CaRh2Ge2 (space group I4/mmm) was studied in r²SCAN (remark: doubtful: it includes the strain energy of another functional's geometry), where its formation energy equals -0.87 eV/atom. Within GGA-PBEsol, rhombohedral HfLu2B6 (space group R-3m) is found to have a formation energy of -0.86 eV/atom. Within GGA-PBEsol, trigonal In3Pt2 (space group P-3m1) is found to have a formation energy of -0.49 eV/atom. tetragonal NbHfC2 (space group P4/mmm) was studied in PET-OMAD-S (machine-learned potential), where its formation energy equals -0.85 eV/atom. T2-Al2MgC2 was studied in r²SCAN, where its formation energy equals -0.25 eV/atom. Within r2SCAN+SOC, TiMoN (space group I-4m2) (remark: doubtful: it includes the strain energy of another functional's geometry) is found to have a formation energy of -0.90 eV/atom. half-Heusler HfPdSn (space group F-43m) was studied in LDA, where its formation energy equals -0.80 eV/atom. tetragonal GaIn2Sb3 (space group I-4m2) was studied in GGA-PBEsol, where its formation energy equals -0.07 eV/atom. Within GGA-PBEsol, rhombohedral KICl2 (space group R-3m) is found to have a formation energy of -1.15 eV/atom. Within PET-OMAD-S (machine-learned potential), orthorhombic CuAl (space group Pmmn) is found to have a formation energy of -0.16 eV/atom. When CuAl (η2, C2/m) is measured, the formation enthalpy is -39.9 kJ/mol. Within LAK, tetragonal AgLiSb2 (space group P4/nmm) (remark: doubtful: it includes the strain energy of another functional's geometry) is found to have a formation energy of 0.02 eV/atom. Within AM05, TiPdSi (space group F-43m) is found to have a formation energy of -0.70 eV/atom. Within GGA-PBEsol, RhPtAgAl3 (space group P4mm) is found to have a formation energy of -0.70 eV/atom. Within PET-MAD-S 1.6 (machine-learned potential), ScInGaN3 (space group P3m1) is found to have a formation energy of -0.75 eV/atom. Within r²SCAN, tetragonal LiNa2 (space group I4/mcm) is found to have a formation energy of 0.05 eV/atom. Within BLYP+D3(BJ), rhombohedral Mg2PI (space group R-3m) is found to have a formation energy of -1.11 eV/atom. Within GGA-PBEsol, cubic W7Ti (space group Im-3m) is found to have a formation energy of -0.07 eV/atom. Within MACE-MPA-0 (machine-learned potential), hexagonal ZrHfC2 (space group P-6m2) is found to have a formation energy of -0.63 eV/atom. tetragonal TaMoCN (space group P4/mmm) was studied in SCAN (remark: doubtful: it includes the strain energy of another functional's geometry), where its formation energy equals -0.38 eV/atom. Within PET-OMat-S (machine-learned potential), Zr3TiN4 (space group Cmmm) is found to have a formation energy of -1.77 eV/atom. Within PET-OMat-S (machine-learned potential), cubic Ga3BP4 (space group P-43m) is found to have a formation energy of -0.29 eV/atom. tetragonal Cu2Pt (space group I4/mmm) was studied in r²SCAN, where its formation energy equals -0.13 eV/atom. TiSnC2 (space group P-4m2) was studied in GGA-PBEsol, where its formation energy equals 0.38 eV/atom. Within r²SCAN, trigonal RuCuNi (space group P3m1) is found to have a formation energy of 0.20 eV/atom.